PBEsol gives the (110) surface plane of CoNi (P4/mmm, #123) (3.5 Å thick) a γ_surf of 2.8 J/m².
PBE+D3(BJ) predicts that a 2D slab of WMo3S8 (Pm, #6) (1 monolayer) has a mean nearest-neighbour distance of 2.403 Å, a thickness between the outermost atoms of 3.143 Å, a lattice parameter a of 3.154 Å and a lattice constant b of 10.93 Å.
PET-OMat-S (machine-learned potential) predicts that a v_Ru⁰ center in BaRu2P2 (I4/mmm, #139) (25 atoms per supercell, pure elements as reference) has a formation energy E_f of 2.2 eV.
PBE predicts that Pb2SSe (R-3m, #166) has a lattice parameter a of 4.315 Å, a length of lattice vector c of 21.14 Å, a mass density of 7.677 g/cm^3, a mean nearest-neighbour distance of 3.033 Å and a minimum atomic pair distance r_min of 3.013 Å.
WC predicts that a 2D slab of ReMoS2Se2 (C2/m, #12) (2 ML) has an E_vac − EF of 4.5 eV.
PET-OMat-S (machine-learned potential) gives MgCdZn2Se3S (Cm, #8) a volume per atom of 25 Å^3/atom.
LDA gives In2GaTe3 (Immm, #71) a Debye characteristic temperature from elastic data of 195.1 K.
PBE predicts that the (0001) surface plane of β-tritin tetranitride (P6_3/m, #176) (5.2 Å thick) has a γ_surf of 1.5 J/m².
PBEsol predicts that the (11-20) surface of CdZn3O4 (P3m1) (4.9 Å film) has a γ_surf of 0.9 J/m².
revTPSS predicts that a (110) film of ZnSe (about 10 Å thick, with O for the outermost Se) has a VBM depth below vacuum of 5.2 eV.
r2SCAN predicts that a v_C⁰ center in calcite calcium carbonate (R-3c, #167) (40 atoms per supercell, pure elements as reference) has a formation energy E_f of 7.0 eV.
PBE predicts that RbAgHfTe3 (P2_1/m, #11) has a calculated smallest direct gap of 0.335 eV.
PET-OMat-S (machine-learned potential) predicts that SnGeSb2Te5 (Cm, #8) has a wavenumber of the lowest-lying optical phonon at the Brillouin zone centre (negative if imaginary) of -77.35 cm^-1.
rev-vdW-DF2 predicts that a sheet of GeGaSbTe4 (R3m) (2 layers) has a DOS near EF (about ±0.2 eV) of 0.283 states/eV per atom.
r2SCAN gives a v_Zn⁰ center (site 4 of 6) in Zn2SSe (P3m1, #156) (48 atoms per supercell, pure elements as reference) (remark: doubtful) a formation energy E_f of 4.1 eV.
PBEsol gives the (110) surface plane of Ta4SeS (P4mm, #99) (9.4 Å thick) a DOS near EF (about ±0.2 eV) of 0.568 states/eV per atom.